We ran PBEsol on the Cd2SnO4 (010) surface in Pbam, No. 55 (10.0 Å thick) and found that its surface energy is 0.93 J/m².
When the (001) surface of rock-salt ZrN in Fm-3m (9.1 Å film) is calculated with PBEsol, the surface energy is 1.66 J/m².
When the PdNiAgIn2 (11-20) surface in P3m1, No. 156 (6.5 Å thick) is calculated with PBEsol, the surface energy is 1.12 J/m².
We ran PET-OMat-S (machine-learned potential) on the Hf2Au (001) surface in I4/mmm, No. 139 (5.8 Å thick) and found that its surface energy is 2.37 J/m².
We ran PET-OMAD-S (machine-learned potential) on the hexagonal ZnS (10-10) surface (13.3 Å thick) and found that its surface energy is 0.46 J/m².
When the cuprite Cu2O (111) surface (4.9 Å thick) is calculated with AM05, the surface energy is 0.96 J/m².
When the rutile TiO2 (110) surface in P4_2/mnm, No. 136 (12.9 Å thick) is calculated with r²SCAN+rVV10, the surface energy is 0.83 J/m². Experimentally, TiO2 (rutile, P42/mnm) has a mean surface energy of 2.2 J/m² (anhydrous surface).
When the ScAl3O6 (10-10) surface in P-3m1, No. 164 (8.2 Å thick) is calculated with PBEsol (remark: doubtful: it includes the strain energy of another functional's geometry), the surface energy is 1.44 J/m².
When the MnFe3 (010) surface in Cmmm, No. 65 (4.0 Å thick) is calculated with PET-OMat-S (machine-learned potential), the surface energy is 2.49 J/m².
When the InCu3O2 (0001) surface in R-3m, No. 166 (9.7 Å thick) is calculated with PBEsol, the surface energy is 0.17 J/m².
We ran PBE on the FePCl (100) surface in Pmn2_1, No. 31 (8.3 Å thick) (remark: doubtful) and found that its surface energy is 0.97 J/m².
When the hexagonal close-packed Pb (0001) surface (11.7 Å thick) is calculated with PW91 (remark: doubtful: it includes the strain energy of another functional's geometry), the surface energy is 0.22 J/m². In the lab, Pb (fcc, Fm-3m) shows a mean surface energy of 0.6 J/m².
When the (100) surface of HfThSi2O8 in I-4m2 (10.3 Å film) is calculated with r²SCAN+rVV10, the surface energy is 1.05 J/m².
We ran LDA on the (11-20) surface of NbP in P-6m2 (8.3 Å film) (remark: doubtful: it includes the strain energy of another functional's geometry) and found that its surface energy is 2.64 J/m².
We ran r²SCAN+SOC on the PbSiGe2 (100) surface in Pmn2_1, No. 31 (10.5 Å thick) (remark: doubtful: it includes the strain energy of another functional's geometry) and found that its surface energy is 0.80 J/m².
When the GeSiN2O (010) surface in Cc, No. 9 (11.4 Å thick) is calculated with PBEsol (remark: doubtful: it includes the strain energy of another functional's geometry), the surface energy is 1.89 J/m².